DFT results

Q: What does DFT-HSE06 give for fluorine replacing selenium in tetragonal CdZnSe2 (I-42d) (remark: further charges may be stable)?
A: The (1+/1−) thermodynamic transition level above the valence band edge is 1.78 eV and the (1+/1−) thermodynamic transition level below the conduction band edge is 0.12 eV.

Q: What does DFT-r2SCAN give for a random alloy of Ga1.75Sc0.25O3 (C2/m)?
A: The average nearest-neighbor distance d(Ga–O) is 1.94 Å and the average nearest-neighbor distance d(Sc–O) is 2.05 Å.

Task: estimate the r2SCAN+rVV10 result for a random substitutional alloy of Ge0.625Pd0.375S (Fm-3m).
Answer: mixing energy per atom (ΔE_mix) 54.7 meV/atom, mixing enthalpy interaction parameter 0.467 eV per shared site, net spin magnetization 0.00 μB per atom, density ρ 5.67 g/cm^3 and excess volume over the linear Vegard interpolation between end members -9.5 %

Q: What does r2SCAN+rVV10 on a learned potential's paths give for migration of the silver interstitial in tetragonal Ag2MgSiTe4 (I-42m) (ion charge: 1, path: the easiest that leads in all three directions)?
A: The 3D migration barrier is 0.24 eV.

Task: estimate the DFT-HSE06 result for the (11-20) surface plane of rhombohedral In2(CN2)3 (R-3c) (CN4-terminated, with 2 C beneath, from the bulk band edges).
Answer: E_vac − E_CBM 4.40 eV

Q: What does r2SCAN+rVV10 with HSE06 band edges give for a hydrogen interstitial in orthorhombic WMoSe4 (Cmm2) (remark: further charges may be stable)?
A: The emission FWHM at room temperature for hole capture in charge state 0 is 0.22 eV.

Q: What does r2SCAN with HSE06 band edges give for a native oxygen interstitial in rocksalt MgO (remark: further charges may be stable)?
A: The ZPL energy for hole capture by the -2 charge state is 4.98 eV, the relaxation energy for hole capture in charge state -2 is 2.13 eV, the ⟨ħω⟩ (h⁺ capture, initial q = -2) is 41 meV, the lower limit on the Huang–Rhys factor for hole capture by a center of charge -2 is 51.5, the ΔE_b (classical, nonradiative hole capture, q = -2) is 0.95 eV and the free-to-bound emission peak (radiative hole capture, initial q = -2) is 2.85 eV.

Q: What does r2SCAN with HSE06 band edges give for a vacant oxygen site in rhombohedral DyOF (remark: further charges may be stable)?
A: The emission FWHM at room temperature for hole capture in charge state +1 is 0.74 eV.

Task: estimate the DFT-r2SCAN result for the (10-14) surface plane of hexagonal NaNbS2 (P6_3/mmc) (S-terminated, with S beneath).
Answer: azimuthally averaged tensile surface stress 0.7 N/m

Task: estimate the DFT-r2SCAN result for a neutral Si vacancy in ZrVSi (P4/nmm) (Si-rich).
Answer: unrelaxed formation energy E_f 4.30 eV and total magnetic moment change ΔM 0.0 μB

Task: estimate the DFT-r2SCAN result for a neutral vacant yttrium site in tetragonal YBiV2O8 (I-4m2) (in the yttrium-rich limit).
Answer: unrelaxed formation energy E_f 17.14 eV and total magnetic moment change ΔM 1 μB

Q: What does DFT-r2SCAN give for the (100) surface plane of monoclinic LaTaO4 (P2_1/c) (O-terminated, with LaO beneath, from the bulk band edges)?
A: The ionization potential (IP) is 6.23 eV.